| compound | symmetry | system | theory | bulk modulus [GPa] |
|---|---|---|---|---|
| FeSbO<sub>4</sub> | C2, #5 | - | PET-OMat-S (machine-learned potential) | 16 |
| Ta4SnC2As | P-6m2 | - | DFT-PBEsol | 205 |
| GeSi4 | I41/amd | - | DFT-PBEsol | 89 |
| WCaS<sub>4</sub> | P2/c, #13 | - | PET-MAD-S 1.6 (machine-learned potential) | 52 |
| Sc2SbTe | Pmmn | - | PET-OMAD-S (machine-learned potential) | 69 |
| CdHg3Zn3Se7 | R3m | - | PET-MAD-S 1.6 (machine-learned potential) | 52 |
| Hf<sub>2</sub>MnIn<sub>2</sub>S<sub>6</sub> | C2/m, #12 | - | MACE-MPA-0 (machine-learned potential) | 30 |
| Hg<sub>2</sub>ZnAu<sub>2</sub>Y<sub>2</sub> | P-1, #2 | P-1-type order, 75% pairs of dissimilar atoms | PET-MAD-S 1.6 (machine-learned potential) | 80 |
| Al<sub>3</sub>Ru<sub>7</sub> | C2/m, #12 | - | PET-OMAD-S (machine-learned potential) | 246 |
| Cu<sub>5</sub>Ag<sub>2</sub> | R-3m, #166 | - | SevenNet-l3i5 (machine-learned potential) | 125 |
| HfGa<sub>2</sub>MgO<sub>6</sub> | R3, #146 | - | SevenNet-0 (machine-learned potential) | 160 |
| 2H-VS<sub>2</sub> | - | - | rev-vdW-DF2 | 51 |
| Ga2Al5P7 | R3m | - | SevenNet-l3i5+D3(BJ) (machine-learned potential) | 91 |
| Mo<sub>5</sub>NbW<sub>4</sub> | P4/mmm, #123 | - | PET-OMat-S (machine-learned potential) | 260 |
| Pd<sub>7</sub>Mn | I4/mmm, #139 | - | MACE-MPA-0 (machine-learned potential) | 143 |
| Sc2CoGa | P4/mmm | - | DFT-PBEsol | 101 |